Within transition-state theory on r2SCAN+rVV10 (no better than guessing on published processes), the initial uptake of bis(ethylcyclopentadienyl)ruthenium with no inhibitor on bare cubic TaN(100), distorted versus methylated amorphous SiO2 (a model of SiOCH), with 2.8 Si-CH3 and 1.4 OH per nm² (precursor at 10 Pa) (remark: this method missed its lab check on sticking probabilities; first steps on ideal surfaces, not a film's selectivity; one patch of a glass that a learned potential made; the limits are for a further step that takes 1 s or no time; the slab may have a lower form; this approach missed its lab check on selectivity; uptake on SiOCH may be too high; uptake on TaN(100) may be too high) is found to have a lower bound on log₁₀(r_TaN(100)/r_SiOCH) at 150 °C of 16.7 and an upper bound on log10(r_TaN(100)/r_SiOCH) at 150 °C of 20.6.